| compound | symmetry | theory | result |
|---|---|---|---|
| AsHg<sub>3</sub>ISe<sub>4</sub> | No. 186 | r2SCAN+rVV10 | average Bader charge of Hg 0.42 e; average Bader charge of As 0.54 e; average Bader charge of Se -0.34 e; average Bader charge of I -0.43 e |
| Ge<sub>2</sub>Pt<sub>4</sub>Y<sub>3</sub> | No. 12 | r²SCAN | volume 20 A^3/atom |
| AgBaGa<sub>2</sub>Ir | No. 123 | r²SCAN | NN Ir–Ga separation 2.38 Å; NN Ir–Ag separation 2.69 Å; NN Ba–Ag separation 3.36 Å |
| AgIr<sub>3</sub>O<sub>9</sub> | No. 11 | r²SCAN | E<sub>form</sub> -0.6 eV atom⁻¹ |
| FeGa<sub>2</sub>Mg<sub>6</sub> | No. 189 | r²SCAN | average Bader volume of Mg 7.7 Å^3; average Bader volume of Fe 45.6 Å^3; average Bader volume of Ga 39.5 Å^3 |
| H<sub>3</sub>ILiN | No. 36 | r2SCAN+rVV10 shifted to the HSE06 gap | n<sub>∞</sub> 1.71; ε<sub>∞</sub> 2.92; real refractive index (589 nm) 1.74; double refraction at long wavelengths 0.035; Δn at 589 nm 0.038; Abbe no. 31 |
| B<sub>2</sub>Br<sub>8</sub>NaTl | No. 148 | r2SCAN+rVV10 | electron DOS effective mass 2.2 mₑ; effective DOS N<sub>c</sub> (T = 300 K) 8.3e+19 per cm³; ΔE to next CB 0.22 eV; hole mass 6.0 mₑ; hole density-of-states effective mass 12 mₑ; hole effective density of states (Nv) at room temperature 1.1e+21 per cm³ |
| Ag<sub>3</sub>Ga | No. 187 | r²SCAN | D(E<sub>F</sub>) 0.23 per eV per atom |
| Ga4Bi3As | P-43m | r2SCAN+rVV10 | number of electrons in occupied 4s states per Ga atom 1.2; occupied Ga 4s band centre relative to E<sub>F</sub> -6.75 eV; number of electrons in occupied 4p states per Ga atom 1.9; number of electrons in occupied 6s states per Bi atom 1.5; occupied Bi 6s band centre relative to E<sub>F</sub> -11.24 eV; number of electrons in occupied 6p states per Bi atom 3.3 |
| YRuGe | Pnma | r²SCAN | ε<sub>2</sub> at 3 eV excluding the intraband (Drude) term 13; ε<sub>2</sub> at 5 eV excluding the intraband (Drude) term 9.5 |
| LiAl2SbO6 | R3 | r2SCAN with spin–orbit coupling | valence-band spin-splitting energy 6 meV; conduction-band spin splitting Δ<sub>c</sub> 0.00 meV |
| BaP<sub>2</sub>Sn | No. 122 | r2SCAN+rVV10 | P 3p-band center vs. VBM (occupied states) -2.46 eV |